ordered InAl0.5Ga0.5O3 [No. 146] by PBE+D3(BJ) => volume 10.9 Å³/atom